First-principles data

We ran GFN1-xTB (tight binding) on Sn<sub>2</sub>PbSi<sub>5</sub> [Cmm2] and found that its lowest optical phonon at the zone centre (negative if imaginary) is 36.73 cm⁻¹.